PBEsol run on Lu4NiGa12 [Im-3m], r2SCAN structure finished: average Fermi velocity = 6.70 ×10⁵ m/s
r²SCAN + SOC run on La2Zn5Pb [Cmcm], r2SCAN structure, axes a < c < b finished: average Fermi velocity = 4.00 ×10⁵ m/s
HSE06 run on La5Ni2Al3 [Cmcm], r2SCAN-relaxed structure, b < c < a finished: average Fermi velocity = 2.53 ×10⁵ m/s
r²SCAN + SOC run on Pd5InAs [P4/mmm], at the r2SCAN equilibrium geometry finished: average Fermi velocity = 7.04 ×10⁵ m/s
r²SCAN + SOC run on LiCa2Ge3 [Pnnm], r2SCAN structure, axes c < a < b finished: average Fermi velocity = 6.10 ×10⁵ m/s
r²SCAN + SOC run on Zr5Sn3N [P63/mcm], at the r2SCAN equilibrium geometry finished: average Fermi velocity = 3.22 ×10⁵ m/s
LAK run on LaRe2Si2 [Imma], r2SCAN structure, axes a < b < c finished: average Fermi velocity = 4.28 ×10⁵ m/s
HSE06 run on HfSiSe [P4/nmm], r2SCAN structure finished: average Fermi velocity = 8.99 ×10⁵ m/s
LAK run on LaAlGe [I41md], r2SCAN structure finished: average Fermi velocity = 4.83 ×10⁵ m/s
HSE06 run on CaPtSn [Pnma], r2SCAN structure, axes b < a < c finished: average Fermi velocity = 7.61 ×10⁵ m/s
PBEsol run on KBi2 [Fd-3m], at the r2SCAN equilibrium geometry (remark: without dispersion, so weakly bound layers or chains may lie too far apart) finished: average Fermi velocity = 11.6 ×10⁵ m/s
PBEsol run on LiTl [Pm-3m], r2SCAN structure finished: average Fermi velocity = 13.3 ×10⁵ m/s
r²SCAN + SOC run on BaAu2In2 [Pnma], r2SCAN-optimized geometry with lattice parameters b < a < c finished: average Fermi velocity = 4.63 ×10⁵ m/s
r²SCAN + SOC run on YRh2 [Fd-3m], r2SCAN structure finished: average Fermi velocity = 4.27 ×10⁵ m/s
r²SCAN + SOC run on orthorhombic WP, r2SCAN-optimized geometry with lattice parameters b < a < c finished: average Fermi velocity = 4.52 ×10⁵ m/s
r2SCAN run on ScNiC2 [P4/nmm], at the r2SCAN equilibrium geometry finished: average Fermi velocity = 4.14 ×10⁵ m/s
HSE06 run on tetra-auricupride (CuAu), at the r2SCAN equilibrium geometry (remark: the lattice has imaginary phonons at 295 K in one or more functionals) finished: average Fermi velocity = 14.7 ×10⁵ m/s
r2SCAN run on SrAl2 [Imma], r2SCAN structure, axes a < c < b finished: average Fermi velocity = 6.43 ×10⁵ m/s
PBEsol run on La3Ge3Cl2 [C2/m], r2SCAN-relaxed structure, b < c < a (remark: without dispersion, so weakly bound layers or chains may lie too far apart) finished: average Fermi velocity = 3.36 ×10⁵ m/s
HSE06 run on BaZnSi [P63/mmc], r2SCAN structure finished: average Fermi velocity = 5.33 ×10⁵ m/s
r2SCAN run on B2 MgAu [Pm-3m], at the r2SCAN equilibrium geometry finished: average Fermi velocity = 14.5 ×10⁵ m/s
r2SCAN run on KZrS2 [R-3m], at the r2SCAN equilibrium geometry (remark: the lattice has imaginary phonons at 295 K in one or more functionals) finished: average Fermi velocity = 5.41 ×10⁵ m/s
r2SCAN run on LuNi4As2 [P42/mnm], at the r2SCAN equilibrium geometry finished: average Fermi velocity = 3.05 ×10⁵ m/s
r2SCAN run on LuRh4B4 [P42/nmc], at the r2SCAN equilibrium geometry finished: average Fermi velocity = 4.01 ×10⁵ m/s
LAK run on LiCaPb [P-6m2], at the r2SCAN equilibrium geometry finished: average Fermi velocity = 5.02 ×10⁵ m/s
r2SCAN run on Nb5Cu4Si4 [I4/m], at the r2SCAN equilibrium geometry finished: average Fermi velocity = 3.68 ×10⁵ m/s
LAK run on WAs2 [C2/m], r2SCAN-relaxed structure, b < c < a finished: average Fermi velocity = 4.55 ×10⁵ m/s
PBEsol run on BaCd [Pm-3m], at the r2SCAN equilibrium geometry finished: average Fermi velocity = 6.54 ×10⁵ m/s
r²SCAN + SOC run on BaMgSi [P4/nmm], at the r2SCAN equilibrium geometry (remark: its Fermi surface is small, so slight doping could change this greatly) finished: average Fermi velocity = 4.44 ×10⁵ m/s
r2SCAN run on SrPdIn4 [Cmcm], crystal structure from r2SCAN, cell edges a, c, b in order of increasing length finished: average Fermi velocity = 8.70 ×10⁵ m/s
PBEsol run on CsCl-type YCu, at the r2SCAN equilibrium geometry finished: average Fermi velocity = 6.10 ×10⁵ m/s
r²SCAN + SOC run on WC-type NbN [P-6m2], at the r2SCAN equilibrium geometry finished: average Fermi velocity = 2.97 ×10⁵ m/s